Simulation summary

According to harmonic transition-state theory on RPBE//rev-vdW-DF2, the Langmuir–Hinshelwood step between Ir(hfac)* and H* forming Ir* and Hhfac* on Ir(111) (Hhfac: hexafluoroacetylacetone (enol), hfac: hexafluoroacetylacetonate) (remark: only an estimate, as no saddle converged) has a base-10 logarithm of the per-site forward rate constant in s⁻¹ at 200 °C and unit coverages of -20.3, a base-10 logarithm of the per-site forward rate constant in s⁻¹ at 300 °C and unit coverages of -14.9, a base-10 logarithm of the per-site forward rate constant in s⁻¹ at 400 °C and unit coverages of -11.2 and a lg(k_rev/s⁻¹) at 300 °C, site-normalised, unit coverages of 3.5. At the harmonic transition-state theory on r2SCAN+rVV10//rev-vdW-DF2 level, the reaction AlCpI2* → AlCpI* + I* on Al-terminated NiAl(100) (remark: the same calculation in rev-vdW-DF2 missed its lab check on barriers; an adsorbate's ring lies on the surface, and has nearly left its metal) shows a log10 of the forward rate coefficient in s⁻¹ at 200 °C of 11.2, a log10 of the forward rate coefficient in s⁻¹ at 300 °C of 11.4, a log10 of the forward rate coefficient in s⁻¹ at 400 °C of 11.6 and a lg(k_rev/s⁻¹) at 300 °C, site-normalised, unit coverages of 6.7. At the harmonic transition-state theory on r2SCAN+rVV10//rev-vdW-DF2 level, the reaction CH3CH2I* → CH2CH2I* + H* on Rh(111) precovered with 1.9 (MeCp) per nm² (1.57 nm² cell) (remark: the same calculation in rev-vdW-DF2 missed its lab check on clean surfaces' barriers; only an estimate, as no saddle converged; the slab's lower magnetic state isn't used; may be too fast, as any rise to the separated fragments isn't counted; a reactant or product has no intact minimum; further bonds break past the saddle) shows a log10 of the forward rate coefficient in s⁻¹ at 200 °C of 4.5, a log10 of the forward rate coefficient in s⁻¹ at 300 °C of 5.9 and a log10 of the forward rate coefficient in s⁻¹ at 400 °C of 6.9. At the harmonic transition-state theory on rev-vdW-DF2 level, SiHN(CH₃)₂(ads) → N(CH₃)₂(ads) + SiH(ads) on mixed-terminated (Co/Si) CoSi₂(110) (remark: this method missed its lab check on barriers) shows a log10 of the forward rate coefficient in s⁻¹ at 200 °C of 6.9, a log10 of the forward rate coefficient in s⁻¹ at 300 °C of 7.8, a log10 of the forward rate coefficient in s⁻¹ at 400 °C of 8.5 and a lg(k_rev/s⁻¹) at 300 °C, site-normalised, unit coverages of 3.1. According to harmonic transition-state theory on RPBE//rev-vdW-DF2, the bond-breaking step HCOOH* → COOH* + H* on chlorine-precovered ruthenium (0001), 5.9 Cl nm⁻² (periodic surface cell of 1.02 square nanometres) has a log10 of the forward rate coefficient in s⁻¹ at 200 °C of 3.9, a log10 of the forward rate coefficient in s⁻¹ at 300 °C of 5.3, a log10 of the forward rate coefficient in s⁻¹ at 400 °C of 6.4 and a lg(k_rev/s⁻¹) at 300 °C, site-normalised, unit coverages of 4.4. According to harmonic transition-state theory on RPBE//rev-vdW-DF2, the reaction ZrCp2* + H* → Zr(Cp)* + CpH* on Al-terminated D023-ZrAl3(110) (remark: the path may rise further; only an estimate, as no saddle converged) has a base-10 logarithm of the per-site forward rate constant in s⁻¹ at 200 °C and unit coverages of 1.9, a base-10 logarithm of the per-site forward rate constant in s⁻¹ at 300 °C and unit coverages of 3.8, a base-10 logarithm of the per-site forward rate constant in s⁻¹ at 400 °C and unit coverages of 5.1 and a lg(k_rev/s⁻¹) at 300 °C, site-normalised, unit coverages of -0.2. At the harmonic transition-state theory on r2SCAN+rVV10//rev-vdW-DF2 level, the formation of SiCl₂SiCl₃* and Cl* from Si₂Cl₆* on the Ni/Si-terminated NiSi(111) slab with CO preadsorbed at a surface density of 6.9 nm⁻² (periodic surface cell of 1.16 square nanometres) (remark: the same calculation in rev-vdW-DF2 missed its lab check on clean surfaces' barriers; the surface itself rearranges; the barrier may be too low, as DFT didn't follow the whole path; may be too fast, as any rise to the separated fragments isn't counted) shows a log10 of the forward rate coefficient in s⁻¹ at 200 °C of -4.3, a log10 of the forward rate coefficient in s⁻¹ at 300 °C of -1.3, a log10 of the forward rate coefficient in s⁻¹ at 400 °C of 0.8 and a log10 of the reactive sticking coefficient at 300 °C, neglecting site blocking by the layer of -13.1. According to harmonic transition-state theory on optB88-vdW//rev-vdW-DF2, SiH₄(ads) → SiH₃(ads) + H(ads) on NiSi₂(111) (Si termination, Ni precoverage 15.6 nm⁻²) (periodic surface cell of 1.15 square nanometres) (remark: the same calculation in rev-vdW-DF2 missed its lab check on clean surfaces' barriers) has a log10 of the forward rate coefficient in s⁻¹ at 200 °C of 12.3, a log10 of the forward rate coefficient in s⁻¹ at 300 °C of 12.3, a log10 of the forward rate coefficient in s⁻¹ at 400 °C of 12.4, a lg(k_rev/s⁻¹) at 300 °C, site-normalised, unit coverages of 12.0 and a base-10 logarithm of the reactive sticking coefficient at 300 °C of 0.0.